DFT results

## orthorhombic Pd₅Mn₃ [Cmmm], (110)-oriented surface
r²SCAN results
work function: 4.2 eV

## orthorhombic GaFeMn [Pnma], (113)-oriented surface
r²SCAN results
work function: 4.3 eV

## rhombohedral In₄Pt₃ [R3̄m], (0001)-oriented surface
r²SCAN results
work function: 3.9 eV

## B2 AlY, (310)-oriented surface
r²SCAN results
work function: 3.4 eV

## orthorhombic Pt₃Ta [Pmmn], (100)-oriented surface
r²SCAN results
work function: 5.1 eV

## orthorhombic FeV₁₂Ge₃ [Pmmm], (011)-oriented surface
r²SCAN results
work function: 4.2 eV

## NdNiSn [Pnma], (101) surface, no spin
r²SCAN results
work function: 2.9 eV

## tetragonal GaPt₂LaSi [P4/nmm], (201)-oriented surface
r²SCAN results
work function: 3.6 eV

## MgNi2-type Zn₂Nb, (112̄0)-oriented surface
r²SCAN results
work function: 4.4 eV

## tetragonal In₇Pt₂Ca [I4/mmm], (105)-oriented surface
r2SCAN+rVV10 results
work function: 4.0 eV

## tetragonal CuZrSiAs [P4/nmm], (102)-oriented surface
r²SCAN results
work function: 4.2 eV

## monoclinic Mo₂W₂V₇ [C2/m], (112)-oriented surface
r²SCAN results
work function: 4.7 eV

## tetragonal Rh₄Ni₃ [I4/mmm], (001)-oriented surface
r²SCAN results
work function: 4.7 eV

## orthorhombic Pt₂LaSi [Cmcm], (110)-oriented surface
r²SCAN results
work function: 2.9 eV

## rhombohedral ordered W₀.₈₇₅Mo₀.₁₂₅ [R3̄m], (123̄2)-oriented surface
r²SCAN results
work function: 4.3 eV

## tetragonal Ni₄Mn [I4/m], (231)-oriented surface
r²SCAN results
work function: 4.4 eV

## Ag6SbF12 [R-3], (21-31) surface
r²SCAN results
work function: 6.5 eV

## Y2CuSe [Cmcm], (010) surface
r2SCAN+rVV10 results
work function: 3.2 eV

## tetragonal Ga₂Mn [P4/mmm], (102)-oriented surface
r²SCAN results
work function: 4.5 eV

## monoclinic Cr₂MoV₈ [C2/m], (101̄)-oriented surface
r²SCAN results
work function: 4.2 eV

## hexagonal InMgSc [P6₃/mmc], (112̄0)-oriented surface
r²SCAN results
work function: 4.0 eV

## monoclinic Cu₂RbS₃ [C2/m], (110)-oriented surface
r²SCAN results
work function: 4.4 eV

## cubic InMoHf₂ [Fm3̄m], (111)-oriented surface
r²SCAN results
work function: 4.0 eV

## orthorhombic Sn₄Cu₄Tb₃ [Immm], (114)-oriented surface
r2SCAN+rVV10 results
work function: 4.1 eV